Computed values

[ωB97M-V//ωB97X-D3(BJ)] gas-phase dissociation TiMeCl3⁻ → TiCl3 + CH3⁻ (remark: not checked against measurements): dissociation energy at 0 K = 4.52 eV
[ωB97M-V//ωB97X-D3(BJ)] gas-phase reaction SiCl2(C2H4)⁺ → SiCl(C2H4)⁺ (rearranged) + Cl (remark: not checked against measurements): dissociation energy at 0 K = 3.11 eV
[ωB97M-V//ωB97X-D3(BJ)] the gas-phase dissociation MoCl5(OMe2)⁺ → MoCl4(OMe2)⁺ + Cl (remark: not checked against measurements; far from the other functionals): dissociation energy at 0 K = 1.04 eV
[ωB97M-V//ωB97X-D3(BJ)] the gas-phase dissociation PCl2(OSiMe3)⁺ → PCl(OSiMe3)⁺ + Cl (remark: not checked against measurements): dissociation energy at 0 K = 1.70 eV
[ωB97M-V//ωB97X-D3(BJ)] gas-phase dissociation Mo(CO)(PMe3)⁻ → Mo(CO)⁻ + PMe3 (remark: not checked against measurements; a ground state's spin is unsure; spin-contaminated): dissociation energy at 0 K = 1.17 eV
[ωB97M-V//ωB97X-D3(BJ)] gas-phase cleavage of SiCl(OH)3⁺ into SiCl(OH)2 and OH with charge retention on OH (remark: not checked against measurements): dissociation energy at 0 K = 7.79 eV
[ωB97M-V//ωB97X-D3(BJ)] gas-phase dissociation YCl2(NHMe)⁺ → YCl(NHMe)⁺ + Cl (remark: not checked against measurements): dissociation energy at 0 K = 2.98 eV
[ωB97M-V//ωB97X-D3(BJ)] gas-phase dissociation SnCl3(NEtMe)⁻ → SnCl3 + NEtMe⁻ (remark: not checked against measurements): dissociation energy at 0 K = 3.87 eV